First-principles data

compound  space group  case  theory  remark  result
ZrGe  Pnma  (001) surface, 5.4 Å film  HSE  doubtful: it includes the strain energy of another functional's geometry  surface energy γ 1.44 J m-2
La2NiCuGe2 (lanthanum nickel copper germanide)  P-6m2, no. 187  -  SevenNet-l3i5 (machine-learned potential)  without LO-TO splitting  highest-frequency Γ mode without LO–TO splitting 188 1/cm
MgIr2O6 (magnesium iridium oxide)  P42/mnm, no. 136  neutral magnesium monovacancy (V_Mg), 36-atom supercell, elemental reference states  r2SCAN+D3(BJ)  -  defect formation enthalpy ΔH_f 7.56 eV
GdCuO2 (gadolinium copper oxide)  R-3m, no. 166  (11-20) facet, 7.2 Å slab  r²SCAN  -  EA 1.68 eV